Q: What does rev-vdW-DF2 give for Rh(hfac)(CO)2 adsorbed on Rh(111) precovered with 11.4 Al per nm² (1.57 nm² cell, hfac: hexafluoroacetylacetonate) (remark: the surface itself rearranges; it may split as it lands; the layer has a lower arrangement that the search missed; the search may have missed a lower arrangement of the layer)?
A: The shortest bond from adsorbate Rh to surface Al is 2.54 Å, the shortest bond from adsorbate O to surface Al is 1.86 Å, the longest Rh-C bond length within the adsorbate is 2.32 Å, the longest C-O bond length within the adsorbate is 1.47 Å, the longest C-C bond length within the adsorbate is 1.52 Å and the longest C-F bond length within the adsorbate is 1.37 Å.